Simulation summary

With HSE06 hybrid DFT, we obtain for osmium replacing aluminum in aluminium nitride (charge +3, spin 1, about C3v symmetry, nucleus: Al with 4 N at 1.86 to 2.01 Å, 3.23 Å from the atom with the most spin, mean of 3 alike) (remark: the isotropic part lacks core polarization) a ²⁷Al principal hyperfine constant A_ii (smallest in magnitude) of 0.31 MHz, a principal ²⁷Al hyperfine coupling of second-largest magnitude of 0.61 MHz and a largest-magnitude principal value of the ²⁷Al hyperfine tensor of 5.46 MHz.

Calculations on a pair made of interstitial fluorine and aluminum replacing silicon in 4H-carborundum (4H polytype, charge -1, spin 1/2, on the hexagonal site of Si, about C1 symmetry, nucleus: Al with 1 F at 1.77 Å and 3 C at 1.94 to 1.99 Å, part of the defect, 2.44 Å from the atom with the most spin) with HSE06 hybrid DFT (remark: this charge is never the stable one; the isotropic part lacks core polarization) yield a ²⁷Al principal hyperfine constant A_ii (smallest in magnitude) of -3.25 MHz, a principal ²⁷Al hyperfine coupling of second-largest magnitude of -22.7 MHz and a largest-magnitude principal value of the ²⁷Al hyperfine tensor of -23.2 MHz.